HSE06 run on V_O–2H complex near the a-SiO2/a-InGaZnO4 interface in model 2, within non-crystalline SiO2, 0.4 Å from interface no. 1 (remark: one site in one model; includes a wider rearrangement of the stack; the passivant doesn't stay bonded at the defect; an unsure charge correction; its depth differs with its charge; not checked against measurements) finished: Eb (positive = bound) vs. 2 isolated interstitial H atoms 5.0 Å into a-SiO2, EF at the VBM of a-InGaZnO4 = 1.70 eV